Calculated properties

Calculations on BiAl₂Ga₂As₃ (space group Fmm2, No. 42) with PET-OMat-S (machine-learned potential) yield a bulk modulus of 53 GPa.